Computed values

[r2SCAN ΔSCF on r2SCAN+rVV10 geometries] pristine (0001) facet of α-phase Al2O3, surface O atom (bonded to 3 Al, and to In of the adsorbate; 0.1 Å below the adsorbate-free surface's top heavy atom; one of 3 alike) beside intact adsorbed InCl3, surface coverage 0.73 nm⁻² (remark: its lab check passed, but had no case like this): BE(O 1s) relative to E_vac of the surface prior to adsorption (single-line experimental calibration) = 536.16 eV, O 1s core-level shift with respect to the substrate line = 0.82 eV, initial-state O 1s chemical shift referenced to the substrate signal = 0.83 eV, core-hole screening contribution to the O 1s BE shift relative to the substrate signal = -0.01 eV
[r2SCAN ΔSCF on r2SCAN+rVV10 geometries] hydroxylated monoclinic HfO2(001), with 7.6 bridging OH per nm², surface O atom (bonded to H and 2 Hf, and to Hf of the adsorbate; 0.2 Å above the adsorbate-free surface's top heavy atom) beside the adsorbed product of the step O-HfCl3* + H2O → O-HfCl2(OH)* + HCl (earlier: HfCl4 binds at O-H and loses Cl as HCl), coverage 0.95 per nm² (remark: its lab check passed, but had no case like this; the product may have lower forms): BE(O 1s) relative to E_vac of the surface prior to adsorption (single-line experimental calibration) = 537.29 eV, O 1s core-level shift with respect to the substrate line = 1.98 eV, initial-state O 1s chemical shift referenced to the substrate signal = 1.05 eV, core-hole screening contribution to the O 1s BE shift relative to the substrate signal = 0.93 eV
[r2SCAN ΔSCF on r2SCAN+rVV10 geometries] silylated SiO2 (α-cristobalite, (101) face) with 2.4 –OSi(CH₃)₃ and 2.4 residual OH per nm², surface O atom (bonded to 2 Si, and to S of the adsorbate; 2.7 Å below the adsorbate-free surface's top heavy atom) beside adsorbed atomic S, surface coverage 0.61 nm⁻² (remark: its lab check passed, but had no case like this; one of several forms of this termination; at best metastable, as a reacted form is lower): BE(O 1s) relative to E_vac of the surface prior to adsorption (single-line experimental calibration) = 538.85 eV, O 1s core-level shift with respect to the substrate line = 1.58 eV, initial-state O 1s chemical shift referenced to the substrate signal = 2.33 eV, core-hole screening contribution to the O 1s BE shift relative to the substrate signal = -0.75 eV
[PBEsol ΔSCF on r2SCAN+rVV10 geometries] hydroxylated wurtzite ZnO(0001) (5.6 bridging OH/nm²), surface O atom (bonded to 2 Zn, and to Sn of the adsorbate; 0.2 Å above the adsorbate-free surface's top heavy atom) beside the adsorbed product of the step O-H* + Sn(OMe)4 → O-Sn(OMe)3* + MeOH, surface coverage 0.92 nm⁻² (remark: its lab check passed, but had no case like this; the slab has an unscreened polarization field; the slab's own field lowers the top's lines by roughly 0.2 eV against the substrate's; the product may have lower forms): BE(O 1s) relative to E_vac of the surface prior to adsorption (single-line experimental calibration) = 532.91 eV, O 1s core-level shift with respect to the substrate line = -0.61 eV
[PBEsol ΔSCF on r2SCAN+rVV10 geometries] hydroxylated anatase TiO2(001), with 4.7 terminal OH per nm², O atom (in C4H9O; bonded to C, and to Ti of the surface; accepting an H bond from O) of the adsorbed product of the step OH* + tBuOH → OtBu* + H2O, coverage 0.78 per nm² (remark: the real surface's full reconstruction is left out; the product may have lower forms): BE(O 1s) relative to E_vac of the surface prior to adsorption (single-line experimental calibration) = 536.66 eV, O 1s core-level shift with respect to the substrate line = 0.97 eV